According to r2SCAN+rVV10, the etch step (*Si)SiCl3 → *SiCl + SiCl2(g) (SiCl2 leaving; once the site has reacted with 2 HCl) on Si(111) terminated with one H per outermost Si atom (simulation cell with a 1.15 nm² cross-section parallel to the surface) (remark: not checked against measurements) has an E_rxn to the adsorbed product state of 1.48 eV.
At the LAK on r2SCAN geometries level, an In atom (with a share of the trapped electrons; neighbours O at 2.18, 2.18, 2.23 and 2.42 Å; nearest metal Ga at 2.64 Å; 1.52 Å from the defect) at an O vacancy (charge 0; the missing O was bonded to 1 In and 2 Ga; nearest metals In at 1.5 Å, Ga at 1.8 Å, Ga at 2.5 Å, Ga at 3.4 Å and Ga at 3.7 Å) in amorphous ternary oxide containing indium and gallium in a mole ratio of 1 to 5 (remark: such values missed their lab check, which had only other elements; a learned potential made the glass) shows a C_Q(¹¹⁵In) of -199 MHz and a η (EFG) of 0.64.
According to LDA, polar Pca2₁ Hf0.75Zr0.25O2 containing Ba on 3.12% of cation sites together with compensating O-site vacancies on 1.56% of O sites (σ = 0, single SQS configuration, Hf23Zr8BaO63) (remark: not checked against measurements) has an a-axis lattice constant of 5.210 angstrom, a cell length b of 4.988 angstrom and a c-axis length of 5.031 angstrom.
At the BEEF-vdW + harmonic transition-state theory on rescaled rev-vdW-DF2 geometries and vibrations level, nitrogen ingress at the (110) face of molybdenum (N_ads → N_sub for the weakest-bound of 3 adatoms per cell (5.3 atoms nm⁻²), minimum-energy sites, subsurface site taken within the first 2.15 Å, coadsorbates staying on the surface) (remark: not checked against measurements) shows a base-10 logarithm of the rate constant in s⁻¹ at 200 °C of -11.2, a base-10 logarithm of the rate constant in s⁻¹ at 300 °C of -7.0 and a base-10 logarithm of the rate constant in s⁻¹ at 400 °C of -4.0.